## fluorinated α-Al2O3(0001), with 15.3 F per nm², ligand transfer F* + NbCl5 → Cl* + NbFCl4, which hands Cl to a top Al atom (originally bonded to 3 O and 3 F), 1.37 nm² cell
rev-vdW-DF2//r2SCAN+rVV10 results
remark: r2SCAN+rVV10 missed its lab check on barriers; a surface atom is also pulled from its site; the products lie above the transition state; the saddle covers only part of the step
activation barrier (from the adsorbed state): 1.83 eV
transition-state energy (relative to the separated reactants): 1.54 eV